We ran DFT-PBE on the (110) surface of TiPtSi [F-43m] (6.3 Å film) and found that its average distance from each atom to its closest neighbor is 2.481 Å, its distance between the top and bottom atomic planes of the slab is 4.231 Å and its shortest interatomic distance is 2.426 Å.

When a gallium-for-germanium substitution (GaGe) in BeGeAs2 [R3m] (1 out of 7) is calculated with DFT-PBEsol, the substitutional energy is -0.28 eV.

We ran DFT-PBEsol on Mn substituting for Ru in RuB2 [Pmmn] (1 in 8) and found that its electronic DOS in a window of about ±0.4 eV centered on the Fermi energy is 0.229 states/eV per atom.

We ran PET-OMAD-S (machine-learned potential) on Zr3WRu2Si3 [Amm2] and found that its modulus of rigidity (Hill average) is 98.25 GPa, its Young's modulus E in the Hill approximation is 250.5 GPa, its Poisson's ratio (Voigt–Reuss–Hill average) is 0.275, its polycrystalline longitudinal sound velocity is 6.036 km s⁻¹, its polycrystalline shear wave velocity is 3.364 km s⁻¹ and its Debye temperature from elastic constants is 444.3 K.

In experiments on PtSi (Pnma), the work function is 5.4 eV (approximate mid-value of reported values). When a (0 0 1)-oriented surface of orthorhombic PtSi (6.0 Å thick) is calculated with DFT-PBE, the work function is 4.70 eV.

We ran DFT-HSE06 on Sb substituting for Mg in KMgScN2 [P-4m2] (1 in 8) (remark: doubtful: the moment doesn't fit the electron count, so bands are partly filled on this k-mesh) and found that its calculated largest energy gap near the Fermi level is 1.769 eV, its calculated E_gap (HOMO-LUMO) is 0.000 eV, its M_tot per cell is 0.750 Bohr magnetons and its maximum local spin moment is 0.013 Bohr magnetons.

We ran rev-vdW-DF2 on a neutral molybdenum vacancy (VMo) (next to 6 S) in WMo2S4Se2 [P3m1] (36-atom host supercell) and found that its average nearest-neighbor outward relaxation at the defect site is 0.009 Å and its maximum change in position of a host atom is 0.055 Å.

We ran DFT-PBEsol on a (0 0 1)-oriented surface of Pt2Mo-type VNi2 (11.3 Å thick) and found that its average distance from each atom to its closest neighbor is 2.473 Å, its distance between the top and bottom atomic planes of the slab is 9.903 Å and its shortest interatomic distance is 2.471 Å.

We ran PET-MAD-S 1.6 (machine-learned potential) on KAlTe2 [I4/mcm] and found that its ΔHf is -0.99 eV atom⁻¹.

When Sn substituting for As in SrPd2As2 [I4/mmm] (1 in 10) is calculated with PET-OMAD-S (machine-learned potential), the substitutional energy is 0.11 eV.

We ran DFT (LDA) on a (1 0 0)-oriented surface of Co2NiSi6 [Immm] (7.5 Å thick) and found that its electronic DOS in a window of about ±0.2 eV centered on the Fermi energy is 0.529 states/eV per atom.

Measurements on bulk ZrSi (B27, Pnma) find a band gap of 0 eV (metallic, no gap). When a (1 0 0)-oriented surface of FeB-type ZrSi (3.5 Å thick) is calculated with DFT-r2SCAN, the calculated band-gap energy is 0.00 eV.